compound, symmetry, case, functional, remark, net spin moment [μB per atom]
FeCl3 (ferric chloride), -, nanosheet, DFT (LDA), not the ground state, 1.2
monoclinic As1 Ba1 Cl1 Mn1, #8, (001) in-plane biaxial strain of +3.6%, DFT (LDA), -, 0.0
hexagonal Re1 S2 Se2 Ta1, #187, -, PBE+D3(BJ), -, 0.1
FeNiW2O8, C2/m, -, DFT (r2SCAN), -, 0.5
MoMn, Cmmm, "+1% uniaxial strain along [100], other dimensions held", DFT-PBEsol, -, 0.7
hexagonal Al3 Co2 Sm1, #191, (0001) in-plane biaxial strain of +1%, DFT-PBEsol, -, 1.0
MnFeSi, P63/mmc, -, DFT-PBEsol, -, 0.9
orthorhombic Ba2 Cr1 Cu1 F8, #69, (100) in-plane biaxial strain of -0.75%, DFT-PBE, -, 0.4
rutile molybdenum dioxide, -, -, DFT-PBE, -, 0.7
orthorhombic Co1 Cr8 O16 Zn3, #21, -, DFT (r2SCAN), -, 0.1
tetragonal Co1 Mn1 O6 Sr2, #123, applied [100]–[001] shear of +1.8%, DFT-PBE, -, 0.5
tetragonal Cu1 K1 N2 V1, #115, (001) in-plane biaxial strain of -1.5%, hybrid DFT (HSE06), doubtful, 0.2